r²SCAN predicts that CrFe5Ir6 in Immm has a formation energy of -0.18 eV per atom. r2SCAN+rVV10 predicts that monoclinic Tl₃Y₂SbS₆ in #12 has a formation energy of -1.29 eV per atom. r²SCAN predicts that SrCu(OH)4·H2O in P2/c has a formation energy of -1.37 eV per atom. r²SCAN gives Zr5Rh2In4 in Pbam a formation energy of -0.65 eV per atom. r²SCAN gives monoclinic RbFeCrS₃ (rubidium iron chromium sulfide) in #11 a formation energy of -1.05 eV per atom. r²SCAN gives tetragonal TaNi₁₂Si₃ (tantalum nickel silicide) in #123 a formation energy of -0.40 eV per atom. r2SCAN+rVV10 predicts that orthorhombic CoVSe₄ (cobalt vanadium selenide) in #31 has a formation energy of -0.59 eV per atom. r2SCAN+rVV10 predicts that trigonal La₃PSe₂ in #164 has a formation energy of -2.17 eV per atom. r2SCAN+rVV10 gives triclinic C₁₄H₁₈Ag₂I₄N₂ in #2 a formation energy of -0.11 eV per atom. r²SCAN predicts that hcp aluminum has a formation energy of 0.04 eV per atom. r2SCAN+rVV10 gives C9H16Cl2NO8Pr in P-1 a formation energy of -0.86 eV per atom. r2SCAN+rVV10 gives monoclinic Mg₅InBi₄ intermetallic in #12 a formation energy of -0.20 eV per atom.